Task: estimate the DFT (PBEsol) result for Ru substituting for Fe (next to 4 Cr and 4 Fe) in VCrFe2 (space group F-43m) (6.25% Ru).
Answer: mean density of states in a window of roughly ±0.4 eV centred on EF 1.058 states/eV per atom, spin polarisation near the Fermi level 21.52 %, net spin magnetic moment per cell 23.41 Bohr magnetons and largest atomic spin magnetic moment 1.912 Bohr magnetons

Task: estimate the r²SCAN+rVV10 result for a Cr dopant on an Au site (Cr_{Au}) in A15 AuTa3 (1 out of 8).
Answer: mean density of states in a window of roughly ±0.4 eV centred on EF 0.957 states/eV per atom

Q: What does DFT (LDA) give for trigonal Zn3Co2Hf3 (space group P31m, #157)?
A: The mean density of states in a window of roughly ±0.4 eV centred on EF is 0.673 states/eV per atom.

Task: estimate the DFT (r2SCAN) result for Mn4AlC2As (space group P-6m2).
Answer: mean density of states in a window of roughly ±0.4 eV centred on EF 0.445 states/eV per atom, spin polarisation near the Fermi level -20.09 % and largest atomic spin magnetic moment 2.443 Bohr magnetons

Q: What does DFT (PBEsol) give for corundum-type V2O3 (space group R-3c, #167)?
A: The mean density of states in a window of roughly ±0.4 eV centred on EF is 0.518 states/eV per atom, the spin polarisation near the Fermi level is 23.12 % and the largest atomic spin magnetic moment is 1.018 Bohr magnetons.
Experimentally, V2O3 (R-3c) has an ordered moment of 1.2 μB (for V).

Task: estimate the WC result for hexagonal Ti4GeC2Bi (space group P-6m2, #187).
Answer: mean density of states in a window of roughly ±0.4 eV centred on EF 0.617 states/eV per atom

Task: estimate the AM05 result for In substituting for Zn (site 3 of 3) in Ba4PdZn3 (space group Pmm2) (1 in 12).
Answer: mean density of states in a window of roughly ±0.4 eV centred on EF 0.750 states/eV per atom

Task: estimate the DFT (PBEsol) result for a neutral Ge-on-Si antisite (Ge_{Si}) (next to 4 Ge) in rhombohedral ordered Si0.5Ge0.5 (space group R3, #146) (32 atoms per supercell).
Answer: mean density of states in a window of roughly ±0.4 eV centred on EF 0.197 states/eV per atom